First-principles data

According to B3LYP-D4/C-PCM with no outer waters, Sn(C3H2O4)2²⁻ (aq) (seesaw, singlet, ligand bound by 4 carboxyl O; ligand, in any protonation state: malonate) has a shortest Sn–O(carboxyl) bond length of 2.200 Å and a maximum Sn–O(carboxyl) bond distance of 2.340 Å.